DFT results

TlCuPO4 (space group C2/c) (at 300 K) was studied in r²SCAN, where its percentage ratio of third-order to harmonic forces under classical thermal sampling equals 15, its four-phonon percentage of the total scattering rate of heat-carrying phonons equals 21 and its percent of lattice heat conduction due to interband phonon tunneling equals 24.
Within r²SCAN, Y2TeO6 (space group P212121) (at 600 K) is found to have a percentage ratio of third-order to harmonic forces under classical thermal sampling of 19, a four-phonon percentage of the total scattering rate of heat-carrying phonons of 6 and a percent of lattice heat conduction due to interband phonon tunneling of 23.
Within r²SCAN, infinite-layer CaCuO2 (at 600 K) is found to have a percentage ratio of third-order to harmonic forces under classical thermal sampling of 25, a four-phonon percentage of the total scattering rate of heat-carrying phonons of 23 and a percent of lattice heat conduction due to interband phonon tunneling of 10.
BaRhSbO6 (space group P312) (at 300 K) was studied in r²SCAN, where its percentage ratio of third-order to harmonic forces under classical thermal sampling equals 16, its four-phonon percentage of the total scattering rate of heat-carrying phonons equals 7 and its percent of lattice heat conduction due to interband phonon tunneling equals 4.